Calculated properties

[r2SCAN+U+rVV10] VHI4 (C2/c): depth of the other spin channel's band edge below the valence band maximum = 0.19 eV, onset of opposite-spin states above the bottom of the conduction band = 1.37 eV
[r2SCAN+U] orthorhombic yttrium chromium vanadium oxide (Y2CrVO8) (#22): depth of the other spin channel's band edge below the valence band maximum = 2.03 eV, onset of opposite-spin states above the bottom of the conduction band = 0.69 eV
[r²SCAN] cubic Ba2O6SbYb (#225): depth of the other spin channel's band edge below the valence band maximum = 0.48 eV, onset of opposite-spin states above the bottom of the conduction band = 3.21 eV
[r2SCAN+U] orthorhombic sodium manganese chromium fluoride (NaMn2CrF8) (#65): depth of the other spin channel's band edge below the valence band maximum = 3.03 eV, onset of opposite-spin states above the bottom of the conduction band = 1.35 eV